Simulation summary

Calculations on the point defect Ge_Si (site 1 of 3) in Sr2Pt3GaSi4 (C222) (on 1 of 12 sublattice sites) with DFT-LDA yield a N(E) within ~0.4 eV of EF of 0.385 states/eV per atom.
Calculations on the neutral point defect Ir_In (site 1 of 2) in IrIn8O8 (I4/mmm) (34 atoms per supercell) with DFT (PBEsol) yield a N(E) within ~0.4 eV of EF of 0.090 states/eV per atom, a total spin moment ms of the cell of 0.000 μB and a maximum site-projected spin moment of 0.000 μB.
With WC, we obtain for Ti substituting for Hf in HfRuNiZn (Pmmm) (25% Ti) a N(E) within ~0.4 eV of EF of 0.290 states/eV per atom.
With r2SCAN meta-GGA, we obtain for the neutral point defect V_B (site 2 of 6) in Na3B20 (Cmmm) (46 atoms per supercell) a N(E) within ~0.4 eV of EF of 0.065 states/eV per atom.
Calculations on Sn substituting for Mg in Mg2YPd5 (I4/mmm) (1 in 8) with r2SCAN meta-GGA yield a N(E) within ~0.4 eV of EF of 0.314 states/eV per atom.
With HISS, we obtain for Ta3Ir5 (Cmmm) a N(E) within ~0.4 eV of EF of 0.455 states/eV per atom.
Calculations on NpN (Fm-3m) with OFR2 yield a N(E) within ~0.4 eV of EF of 1.803 states/eV per atom, a spin polarization near EF of 64.84 % and a maximum site-projected spin moment of 2.662 μB. Experiment gives it an ordered moment of 1.4 μB (for Np).
With r2SCAN-L, we obtain for the point defect N_O (site 1 of 2) in Nb4O5 (P4_2/nmc) (with 5% nitrogen) a N(E) within ~0.4 eV of EF of 0.350 states/eV per atom.